Simulation summary

Compound  Space group  System  Method  Remark  Result
Zr2Ag2In3Sn  Fmmm, orthorhombic  -  r2SCAN+rVV10  -  cell volume per atom 20.5 A^3/atom
Cs2SnBrI3  Immm  (100) surface, 11.5 Å film  r2SCAN+D3(BJ)  doubtful: the k-mesh, or the interpolation on it, may be too coarse  surface energy per unit area 0.13 J m⁻²
SrScAs  P4/nmm, tetragonal  -  DFT (PBEsol)  -  ΔEf -0.93 eV/atom
CaLa2Ni2  Cmmm, orthorhombic  -  N12  -  cell volume per atom 26.3 A^3/atom
KLuO2  R-3m, rhombohedral  (11-20) surface plane, 6.7 Å thick film  GAM  -  CBM depth below vacuum 1.62 eV
MgRh6SiAs3  P-6m2  neutral As vacancy, 33-atom cell  HSE03  -  density of electronic states g(E) within roughly 0.4 eV on either side of the Fermi level 0.374 states/eV per atom
GdTlSe2  R-3m  Hg substituting for Tl, 1 in 7  DFT (PBEsol)  -  lattice parameter along the a axis 4.142 Å; c-axis lattice parameter 22.65 Å; ⟨d⟩ from the doped site to its 6 NNs 3.217 Å; atomic volume change ΔΩ/Ω0 -0.893 %
AuSn4Sb  C2/c, monoclinic  (001) surface plane, 8.8 Å thick film  WC  -  density of electronic states g(E) within roughly 0.2 eV on either side of the Fermi level 0.505 states/eV per atom